formula & theory & remark & result \\
\hline
interface of Ga$_{0.8125}$Al$_{0.1875}$N with Ga$_{0.25}$Al$_{0.75}$N (substrate: GaN(0001)) & HSE06 with spin–orbit coupling & this method failed a lab check: barrier for holes & valence band offset E$_v$(first layer) − E$_v$(second layer) 0.278 eV \\
zinc-blende zinc telluride (110)/chalcopyrite copper aluminum ditelluride (110) stack & r2SCAN+rVV10 with dielectric-dependent hybrid r2SCAN band edges & this method missed its lab check & conduction band offset E$_c$(film) − E$_c$(substrate) -0.25 eV \\
cubic TiIr$_3$ (110) on orthorhombic calcium orthostannate (101) & r2SCAN+rVV10 & - & minimum distance across the interface d$_{min}$ 1.85 Å; interface dipole barrier 0.72 eV \\
tetragonal molybdenum dioxide (100) on monoclinic yttrium disilicate (110) & r2SCAN+rVV10 & - & minimum distance across the interface d$_{min}$ 2.08 Å; interface dipole barrier 2.25 eV \\
Ca(001) on CaWO4(112) (scheelite structure) & r2SCAN+rVV10 with HSE06 band edges & - & Schottky barrier Φ$_n$ 0.82 eV \\
titanium digermanide/InGaP$_2$ (001) contact & r2SCAN with HSE06 band edges & this method failed a lab check: a barrier's change between two contacts on one III–V crystal; this method failed a lab check: a barrier's change between two nitrides or other such compounds on Si or Ge & Schottky barrier Φ$_n$ 0.77 eV; Schottky barrier Φ$_p$ 0.96 eV \\
tetragonal InGaSb$_2$ (001) [zincblende (100)]/zinc-blende zinc telluride (100) stack, lattice match 2 & HSE06 & not checked against measurements & valence band offset E$_v$(film) − E$_v$(substrate) 0.59 eV; conduction band offset E$_c$(film) − E$_c$(substrate) -1.34 eV \\
fcc gold (111) on α-Bi$_2$Ti$_4$O$_{11}$ (201) & r2SCAN+rVV10 & - & minimum distance across the interface d$_{min}$ 2.26 Å; interface dipole barrier 0.23 eV \\
cubic beryllium selenide (110)/cubic zinc sulfide (110) stack & HSE06 & - & valence band offset E$_v$(film) − E$_v$(substrate) 0.47 eV \\
P63/mmc Al5C3N(0001) on Pnma GeS(100) & r2SCAN+rVV10 & - & work of separation 0.47 J m⁻²; minimum distance across the interface d$_{min}$ 2.83 Å; interface dipole barrier -0.08 eV \\
tetragonal InGaAs$_2$ (112) [zincblende (110)] on tetragonal AlGaAs$_2$ (100) [zincblende (110)], lattice match 3 & r2SCAN+rVV10 & - & work of separation 1.75 J m⁻²; closest atomic contact across the interface 2.43 Å; interface dipole potential step -0.04 eV \\
amorphous-SiO$_2$/mostly crystalline HfO$_2$ interface with an oxide layer of Pr at a dose of 3.6×10¹⁴ cations per cm² & r2SCAN with HSE06's opening & a learned potential made the glass; this method failed its lab check; 4f levels left out & computed band gap E$_g$ of the slab 5.024 eV \\